Calculations on a surface Ni atom (bonded to 4 Si, and to Sn of the adsorbate; 0.1 Å above the adsorbate-free surface's top heavy atom) beside reacted Sn(NMe2)4 (split into C6H18N3Sn (on Ni and Si) and C2H6N (on Si)) on NiSi(010) (clean surface, Pnma indexing, b = shortest axis) (coverage = 0.44/nm2) with r2SCAN ΔSCF on r2SCAN+rVV10 geometries (remark: its lab check passed, but had no case like this; the thin slab distorts; the surface is metastable, as it has a lower form; its calibration, in a metal, may not carry over; other products may be lower) yield a Ni 2p3/2 core-level binding energy relative to E_F (calibrated against one experimental peak) of 853.23 eV.